Simulation summary

r²SCAN with a full core hole predicts that an O atom (neighbours Ga at 1.83 Å (which has 4 O), Ga at 1.88 Å (5 O), Ga at 1.91 Å (4 O); 3.2 Å from the defect) at an O vacancy (charge 0; the missing O was bonded to 2 Ga and 1 Zn; nearest metals Ga at 1.5 Å, Ga at 1.6 Å, Zn at 3.3 Å, Ga at 3.3 Å and Ga at 3.5 Å) in amorphous Ga-Zn oxide (Ga:Zn = 2:1) (remark: such values missed their lab check; a learned potential made the glass) has an E_onset(with defect) − E_onset(without defect) for the same atom's O K-edge absorption of -0.04 eV and a shift of the intensity-weighted mean energy of the O K-edge absorption vs. the same atom with the defect absent of 0.25 eV.

r²SCAN with a full core hole gives an O atom (neighbours Zn at 1.99 Å (which has 4 O), Zn at 2.09 Å (4 O), In at 2.10 Å (5 O), In at 2.25 Å (6 O); 1.68 Å from the defect) at an O vacancy (charge +2; the missing O was bonded to 2 In and 2 Zn; nearest metals Zn at 1.9 Å, In at 1.9 Å, Zn at 2.0 Å, In at 2.5 Å and Zn at 3.0 Å) in a-InZnO (In:Zn = 1:2) (remark: such values missed their lab check; a learned potential made the glass) an E_onset(with defect) − E_onset(without defect) for the same atom's O K-edge absorption of -0.66 eV and a shift of the intensity-weighted mean energy of the O K-edge absorption vs. the same atom with the defect absent of -0.21 eV.

LAK with a full core hole on r²SCAN geometries gives an O atom (neighbours Ga at 1.93 Å (which has 6 O), Ga at 2.02 Å (5 O), In at 2.22 Å (6 O), In at 2.23 Å (6 O); 3.0 Å from the defect) at an O vacancy (charge +2; the missing O was bonded to 2 In and 1 Ga; nearest metals Ga at 2.0 Å, In at 2.2 Å, In at 2.6 Å, In at 3.0 Å and Ga at 3.4 Å) in a-InGaO (In:Ga = 2:1) (remark: such values missed their lab check; a learned potential made the glass) an E_onset(with defect) − E_onset(without defect) for the same atom's O K-edge absorption of -0.31 eV and a shift of the intensity-weighted mean energy of the O K-edge absorption vs. the same atom with the defect absent of 0.26 eV.

r²SCAN with a full core hole predicts that an O atom (of a hydroxyl; neighbours In at 2.11 Å (which has 5 O), In at 2.12 Å (6 O); H at 0.973 Å; 0.97 Å from the defect) at interstitial H (charge +1; as a hydroxyl; nearest metals In at 2.7 Å, In at 2.7 Å, In at 2.8 Å, Ga at 3.0 Å and Ga at 3.4 Å) in a-InGaO (In:Ga = 1:1) (remark: such values missed their lab check; a learned potential made the glass) has an E_onset(with defect) − E_onset(without defect) for the same atom's O K-edge absorption of 2.34 eV and a shift of the intensity-weighted mean energy of the O K-edge absorption vs. the same atom with the defect absent of 0.95 eV.